Nb₂MoSe₆ in No. 12 by r2SCAN+rVV10 → ρ × λ (worst axis) 121 ×10⁻¹⁶ Ω m²
ErCu₂Si₂ in No. 139 by DFT (r2SCAN) → ρ × λ (worst axis) 17.5 ×10⁻¹⁶ Ω m²
NdCr2B6 in Immm by DFT (r2SCAN) → ρ × λ (worst axis) 24.4 ×10⁻¹⁶ Ω m²
Mg₂Ag₅Zn in No. 55 by DFT (r2SCAN) → ρ × λ (worst axis) 10.6 ×10⁻¹⁶ Ω m²
Ta4Nb3Mo2 in P-1 by DFT (r2SCAN) → ρ × λ (worst axis) 9.90 ×10⁻¹⁶ Ω m²
Pd₈Au in No. 139 by DFT (r2SCAN) → ρ × λ (worst axis) 6.98 ×10⁻¹⁶ Ω m², transport spin polarization Pt 8 %
hexagonal Nb₅Ge₃ by DFT (r2SCAN) → ρ × λ (worst axis) 34.2 ×10⁻¹⁶ Ω m²
NiPt2In4 in R-3m by DFT (r2SCAN) → ρ × λ (worst axis) 11.3 ×10⁻¹⁶ Ω m²
ZrTi₂In₄ in No. 139 by DFT (r2SCAN) → ρ × λ (worst axis) 20.6 ×10⁻¹⁶ Ω m², transport spin polarization Pt -40 %
Y4Ni3Ga16 in P4/mmm by DFT (r2SCAN) → ρ × λ (worst axis) 49.2 ×10⁻¹⁶ Ω m²
Hf₂TiSi₂ in No. 127 by DFT (r2SCAN) → ρ × λ (worst axis) 43.4 ×10⁻¹⁶ Ω m²
Y₃MgCu₂AgIn₂ in No. 38 by DFT (r2SCAN) → ρ × λ (worst axis) 29.1 ×10⁻¹⁶ Ω m²
BaScOsO₆ in No. 149 by DFT (r2SCAN) → ρ × λ (worst axis) 157 ×10⁻¹⁶ Ω m², transport spin polarization Pt 100 %
Mg₃Au₄Ga₂ in No. 12 by DFT (r2SCAN) → ρ × λ (worst axis) 15.3 ×10⁻¹⁶ Ω m²
Sr₂CaAu in No. 63 by DFT (r2SCAN) → ρ × λ (worst axis) 32.7 ×10⁻¹⁶ Ω m²
Li3PaNp2Te6 in C2/m by r2SCAN+rVV10 → ρ × λ (worst axis) 114 ×10⁻¹⁶ Ω m², transport spin polarization Pt 99 %
NbCo6Ga5 in Cmmm by DFT (r2SCAN) → ρ × λ (worst axis) 58.2 ×10⁻¹⁶ Ω m²
La5P4O in I4 by r2SCAN+rVV10 → ρ × λ (worst axis) 46.5 ×10⁻¹⁶ Ω m²
Pd₈CuAs₂ in No. 8 by DFT (r2SCAN) → ρ × λ (worst axis) 24.4 ×10⁻¹⁶ Ω m²
Y₂Rh₃In in No. 164 by DFT (r2SCAN) → ρ × λ (worst axis) 29.2 ×10⁻¹⁶ Ω m²
WCo₅ in No. 189 by DFT (r2SCAN) → ρ × λ (worst axis) 10.5 ×10⁻¹⁶ Ω m², transport spin polarization Pt 11 %
LuCd3 in Cmcm by DFT (r2SCAN) → ρ × λ (worst axis) 25.3 ×10⁻¹⁶ Ω m²
CuAuIn2 in Amm2 by DFT (r2SCAN) → ρ × λ (worst axis) 10.8 ×10⁻¹⁶ Ω m²
ZrRuSn in P-62m by DFT (r2SCAN) → ρ × λ (worst axis) 119 ×10⁻¹⁶ Ω m²
La₄Bi₂SbSe in No. 10 by r2SCAN+rVV10 → ρ × λ (worst axis) 34.1 ×10⁻¹⁶ Ω m²
Pd₆AuSn in No. 123 by DFT (r2SCAN) → ρ × λ (worst axis) 11.4 ×10⁻¹⁶ Ω m²
YV₂Co₂ in No. 139 by DFT (r2SCAN) → ρ × λ (worst axis) 12.9 ×10⁻¹⁶ Ω m²
VFe6Si5 in Immm by DFT (r2SCAN) → ρ × λ (worst axis) 372 ×10⁻¹⁶ Ω m²
Y2TiPt3Al4 in P-4m2 by DFT (r2SCAN) → ρ × λ (worst axis) 22.9 ×10⁻¹⁶ Ω m²
La₆FeTe₂ in No. 189 by r2SCAN+rVV10 → ρ × λ (worst axis) 60.3 ×10⁻¹⁶ Ω m²
CaBeOsO₅ in No. 15 by DFT (r2SCAN) → ρ × λ (worst axis) 253 ×10⁻¹⁶ Ω m²
Tb₄Ni₁₀Ga₂₁ in No. 12 by DFT (r2SCAN) → ρ × λ (worst axis) 73.1 ×10⁻¹⁶ Ω m²